First-principles data

According to r²SCAN+rVV10, the ligand transfer F* + HCOOH → HCOO* + HF, which hands HCOO to a top In atom (originally bonded to 6 F) on InF3(01-12) (1.17 nm² cell) (remark: the product has a lower form) has a length of the new O-In bond in the product of 2.11 Å.